Computed values

r2SCAN gives K₂TaSbO₆ [P23] an E_f of -2.32 eV/atom. r2SCAN gives pyrite-type CdS₂ a theoretical lowest direct bandgap of 1.86 eV. r²SCAN, harmonic predicts that Ti₂InC MAX phase (element: In) has an RMS displacement of In along one axis at 298 K (r2SCAN) of 0.078 Å. MPB, on r²SCAN with the gap of HSE06 gives Cu₄Ga₄Si₇P₁₂Se₄ [P1] a min. pitch of two adjacent waveguides operating at 1310 nm of 972 nm. AMSET without the carriers' screening of phonons (r²SCAN's bands fitted to HSE06's, with spin-orbit coupling) predicts that ZnSb₂ [P4₁2₁2] (temperature: 600, bands: hse06, carriers: electrons, doping: 19) has a polar optical phonon scattering rate of electrons in the pure crystal at 600 K of 13.4 per ps and an n-type Seebeck coefficient S (10¹⁹ cm⁻³, 600 K, AMSET) of -483 μV/K. r²SCAN+rVV10, for the best-conducting or the mean polarisation gives Ti₄Ge₂N₇ [R-3m] a lowest plasmon energy for the most conductive or the average polarisation of 1.87 eV. HSE06 gives ordered Hf₁.₂₅Zr₁.₇₅N₄ [Amm2] a net magnetization of 0.00 μB/atom. r2SCAN gives Li₅Ti₈O₁₆ [P1] a volume per atom of 9.6 A^3/atom.